Simulation summary

| Formula | Space group | Method | Remark | Result |
|---|---|---|---|---|
| Hf₂Rh₃In | P-3m1 | DFT (r2SCAN) | - | real dielectric function ε_1(633 nm) 4.1; imaginary relative permittivity (2nk) at 633 nm 10 |
| Ba₂GeSi | P2₁/m | DFT (r2SCAN) | - | average Bader charge of Ba 1.13 e; average Bader charge of Ge -1.17 e; average Bader charge of Si -1.08 e |
| NbSeSBr₂ | P-1 | r²SCAN+rVV10 shifted to the HSE06 gap | - | calculated absorption onset relative to the band gap 0.20 eV; absorption threshold for vertical transitions at α = 10 μm⁻¹ 3.41 eV; α at 589 nm (direct transitions only) 0.00 per μm; photovoltaic efficiency limit of a 0.5 μm film from direct optical transitions 12.2 % |
| Ti₃Ni₁₂Sb | P4/mmm | DFT (r2SCAN) | - | average volume per atom 12 Å3/atom |
| LaIrIn₄ | Cmcm | DFT (r2SCAN) | - | ε_2 at 3 eV excluding the intraband (Drude) term 14; ε_2 at 5 eV excluding the intraband (Drude) term 7.7 |
| Al₅C₃N | P6₃/mmc | DFT (r2SCAN) | - | energy separation between the two highest valence bands 0.00 eV |
| CuSbO₃F | P-1 | r²SCAN+U | - | nearest-neighbour Cu–O distance 1.85 Å; nearest-neighbour Sb–O distance 1.85 Å; nearest-neighbour Cu–F distance 2.02 Å |
| PbV₂Cl₆ | P-31m | r²SCAN+U+rVV10 | - | electron DOS effective mass 4.5 m₀; effective density of states in the conduction band at 300 K 2.4e+20 cm^-3; E(next same-spin CB) − E(lowest CB) 0.00 eV; m_h 3.9 m₀; density of states effective mass of holes 5.6 m₀; effective density of states for holes at T = 300 K 3.4e+20 cm^-3 |
| Ti₃CuN | Cmcm | DFT (r2SCAN) | - | DOS at E_F 0.74 per eV per atom |
| HgTl₂S | R3m | r²SCAN+rVV10 | - | ε_2 at 0.5 eV excluding the intraband (Drude) term 1.9; ε_2 at 0.75 eV excluding the intraband (Drude) term 0.79; ε_2 at 1 eV excluding the intraband (Drude) term 0.06; ε_2 at 1.25 eV excluding the intraband (Drude) term 0.18; ε_2 at 1.5 eV excluding the intraband (Drude) term 4.1; ε_2 at 2 eV excluding the intraband (Drude) term 15 |
| NbRhGe | P-6m2 | DFT (r2SCAN) | - | maximum ρλ over the transport axes 44.1 ×10⁻¹⁶ Ω m² |
| K₂PaIrO₆ | Fm-3m | DFT (r2SCAN) | With all its spins parallel, the crystal lies 8.6 meV per spin above this order in r2SCAN, which is far more than in the model. So its spins don't follow the model, and none of these values can be relied on | mean Ir spin magnetic moment including the spin polarization it induces 1.76 Bohr magnetons |
| YbCo₂Si₂ | I4/mmm | DFT (r2SCAN) | - | N_5d(E_F) of Yb in states/(eV·Yb atom) 0.34; N_4f(E_F) of Yb in states/(eV·Yb atom) 2.36; N_3d(E_F) of Co in states/(eV·Co atom) 0.42; N_3p(E_F) of Si in states/(eV·Si atom) 0.15 |
| Tl₂Fe(SeO₃)₂ | C2/m | r²SCAN+U+rVV10 | - | hull distance 72 meV/atom; mass density 6.89 g/cm^3; DFT+SOC formation energy -0.997 eV atom⁻¹ |
| HgTl₂Pb₂ | I4/mmm | DFT (r2SCAN) | - | N(E_F) including spin-orbit coupling 0.37 per eV per atom |
| CaHfAu₄ | P4/mmm | DFT (r2SCAN) | - | reflectivity at 450 nm 46 %; reflectivity at 550 nm 38 %; reflectivity at 633 nm 49 %; reflectivity at 650 nm 52 % |